hexagonal ZrMoS4 [P-6m2]; DFT (LDA) (remark: doubtful); DOS near EF (about ±0.2 eV) 0.196 states/eV per atom